Calculated properties

We ran r2SCAN+rVV10 with HSE06 band edges on the Niᵢ defect in 1T-hafnium disulfide (remark: a lower state may be missing; a further charge may be stable) and found that its highest stable charge state is 2 e and its lowest stable charge state is 0.00 e.